First-principles data

1T-hafnium disulfide, interstitial Au atom by HSE06 hybrid DFT -> distance from the Au atom to its nearest neighbour, S (charge +3) 2.41 Å, distance from the Au atom to its nearest neighbour, S (charge +2) 2.51 Å, distance from the Au atom to its nearest neighbour, S (charge +1) 2.61 Å